Task: estimate the B3LYP-D4/C-PCM with no outer waters result for [TiF3(H2O)3] in water (octahedral, one unpaired electron).
Answer: highest harmonic vibrational frequency 3836 cm⁻¹

Q: What does r2SCAN+rVV10 give for the reaction Al-O + NH3 → Al-NH2 + H-O of one molecule with one Al-O bond in amorphous-phase HfAl2O5 (pre-reaction complex at one 1.8 Å bond chosen for its low TS energy, attacked Al coordinated by 4 O, leaving O by 3 Al at 120° and 131° to that bond) (remark: a learned potential made the glass; other bonds change too)?
A: The Bader charge on the attacked Al atom is 2.48 e, the net Bader charge on the departing O is -1.65 e, the q_Bader(N of the molecule) is -1.40 e and the Bader charge q(H) of the transferred atom is 0.43 e.

Task: estimate the PBEsol ΔSCF on r2SCAN+rVV10 geometries result for a surface Si atom (bonded to 3 Si, and to C of the adsorbate; 0.6 Å below the adsorbate-free surface's top heavy atom; one of 2 alike) beside intact adsorbed CH2 on Si(100)-(2×1):H with H–Si–Si–H dimers (adsorbate coverage of 0.85 per nm²) (remark: at best metastable, as a reacted form is lower; a bond of the surface opens).
Answer: Si 2p3/2 core ionization energy (relative to the vacuum level of the surface with no adsorbate, calibrated using one experimental peak) 104.16 eV and Si 2p3/2 chemical shift referenced to the substrate's own Si 2p3/2 line 0.17 eV

Q: What does r²SCAN give for fluorine trapped by the nickel vacancy in Ni3Si (nickel silicide) in Pm-3m, No. 221 (remark: not checked against measurements)?
A: The log₁₀ cv for 50% F trapping at 100 °C (cv in vacancies per host atom) is -31.8, the log₁₀ cv for 50% F trapping at 400 °C (cv in vacancies per host atom) is -18.1 and the log₁₀ cv for 50% F trapping at 800 °C (cv in vacancies per host atom) is -11.8.